Computed values

Q: What does DD-RSH-CAM give for Hf on Pb's site in rock-salt PbSe in Fm-3m?
A: The distance from the Hf atom to its nearest neighbour, Se (charge +2) is 2.71 Å and the displacement of the Hf atom from the lattice site (charge +2) is 0.00 Å.